DFT results

Calculations on a sheet of HfSbTe4 (space group #12) (1 layer) with r²SCAN+rVV10 yield an electronic density of states near the Fermi level (within about 0.2 eV) of 0.371 states/eV per atom.
With HSE06, we obtain for the MoRu2(0001) surface (space group #194) (19.6 Å film) an electronic density of states near the Fermi level (within about 0.2 eV) of 0.808 states/eV per atom.